Simulation summary

The reaction SiMe3(NMe2) → SiMe3* + NMe2* (dissociative adsorption) on bare α-quartz SiO2(0001), closed by siloxane bridges (surface supercell of 1.44 nm²) was studied in rev-vdW-DF2//r²SCAN+rVV10 (remark: r2SCAN+rVV10 missed its lab check on barriers; another bond may react more easily; may be largely strain), where its reverse barrier equals 0.06 eV.
Within RPBE//r²SCAN+rVV10, the etch step (*Si)SiF3 + Cl(g) → *Si• + SiClF3(g) (Cl• breaking the last Si-Si back bond; once the site has reacted with 2 F2) on dimer-reconstructed Si(100)-(2×1) surface with each dimer atom capped by one F (cell area 1.18 nm²) (remark: r2SCAN+rVV10 missed its lab check on barriers; a barrierless path may exist; its electronic state is in doubt; semilocal DFT tends to lower or remove radicals' barriers) is found to have a reverse barrier (from the adsorbed products) of 3.04 eV and an overall barrier (largest rise from any state to a later one, desorption included) of 0.17 eV.